DFT results

Formula; Space group; Case; Functional; Remark; net magnetic moment μ [μB per atom]
tetragonal TmAgTe2; -; -; DFT-HSE06; -; 0.50
BaMn2Sn2; I4/mmm, #139; shear strain of +0.75% between the [100] and [001] directions; HISS; -; 0.00
Hf4CoPd; P4/mmm, #123; -; DFT-r2SCAN; -; 0.10
YMoO3; Pnma, #62; -; DFT-r2SCAN; not the ground state; 0.60
CrMn2Ga; Fm-3m; -1.2% biaxial strain in the (001) plane; DFT-r2SCAN; doubtful: the run may have ended in a false, metastable or unconverged electronic or spin state; 2.87
MnFeIrSn; Pmmm, #47; -; WC; -; 1.39
SrNi2F6; P-31m, #162; -; r2SCAN0; -; 0.44
VWCo2Sb2; P-4m2, #115; -; optB86b-vdW; -; 0.49
Co6SiGe2; P-62m, #189; -; DFT-HSE06; -; 1.10
AgCoZnGa; F-43m, #216; -; PBEsol+SOC; -; 0.15
DyMn2O6; P-31m; -; HISS; -; 0.00
Fe3SnAl2; P4/mmm, #123; in the unit cell of Fe3GaAl2; DFT (LDA); -; 0.17